Calculated properties

compound, symmetry, functional, result
C2H2F3NO, P212121, r2SCAN+rVV10, energy separation between the two highest valence bands 0.00 eV
La2RbBr7, "Cmmm, orthorhombic", r2SCAN+rVV10, magnitude of e²qQ/h at the La site 21.0 MHz; highest NQR transition frequency for La 4.22 MHz